DFT results

When the band of the C-H stretch of CH3 bonded to C (the higher in wavenumber of 2 such; one mode per cell) at the reacting site after the step O-H* + AlEt3 → O-AlEt2* + C2H6 on hydroxylated monoclinic HfO2(-111), with 2.3 terminal OH and 2.3 bridging OH per nm² (1.3 nm² cell) is calculated with rev-vdW-DF2 (remark: not checked against measurements; the product may have lower forms), the IR intensity per cell from the dynamic dipole normal to the surface is 19 km/mol.
We ran PBE0-D3(BJ)/SMD//B3LYP-D4 on the aqueous cleavage of the Ge-N bond of Ge(OH)3-NHGeH3 (a cluster model of germanium oxynitride) by H2O2 (keeping its O-O bond) (associative attack at 1 molar etchant, with 3 more water molecules included explicitly) (remark: this method missed its lab check) and found that its free energy of adduct intermediate IM3 with respect to the isolated reactants at 25 °C is -2.4 kJ/mol, its Gibbs free energy of the fourth transition state (Ge-N bond cleavage) relative to the separated reactants at 25 °C is 34.0 kJ/mol and its ΔG of the product complex vs. separated reactants (25 °C) is -0.2 kJ/mol.
When the complex formed by a substitutional nitrogen impurity at the oxygen site and a substitutional zinc impurity at the tin site (NO–ZnSn) in rutile SnO2 [P42/mnm, tetragonal] (charge +2, C1 symmetry, local vibrational mode: the 2nd highest of 2 found about its light atoms, an asymmetric O-N-O stretch) is calculated with DFT (r2SCAN), the kinetic energy distribution (KED) fraction for the N atom in the defect is 0.49, the mode kinetic energy fraction on O at 1.38 Å from the defect's N is 0.16, the mode kinetic energy fraction on O at 1.36 Å from the defect's N is 0.11 and the tilt of the defect N atom's oscillation direction away from the c-axis is 44 °.
We ran DD-PBE0 on HSE06 geometries on O on P's site next to Zn on Ga's site in zinc-blende GaP [F-43m] (charge -1, spin 1/2, about Cs symmetry, nucleus: Ga with 4 P at 2.35 to 2.37 Å, 3.92 Å from the atom with the most spin, mean of 2 alike) (remark: this charge is never the stable one) and found that its atomic spin population (Voronoi partitioning) is 0.026 electrons.